DFT results

Within GGA-PBE, TiV₂NbO₈ (C2/m) (under biaxial strain of +0.8% in the (010) plane) is found to have a longest distance from O to its first shell of neighbours of 2.035 Å and a strain normal to the (010) plane of -0.476 %. ordered Mg₀.₂₅Zn₀.₇₅O (Pm) was studied in GLLB-SC, where its hole mass (harmonic mean over directions) equals 0.937 m_e. InGaAl2Sb4 (P3m1) was studied in PET-MAD-S 1.6 (machine-learned potential), where its elastic constant C44 equals 20.41 GPa, its Poisson's ratio (Hill average) equals 0.274, its Vickers hardness (empirical estimate) equals 3.901 GPa, its longitudinal speed of sound in a polycrystal equals 4.109 km/s, its transverse speed of sound in a polycrystal equals 2.294 km/s and its elastic Debye temperature equals 242.9 K. ordered CdS₀.₅Te₀.₅ (P3m1) (under biaxial strain of -0.75% in the (0001) plane) was studied in SCAN, where its energy relative to the unstrained cell equals -0.266 meV/atom and its mean in-plane stress, positive in tension equals -0.724 GPa.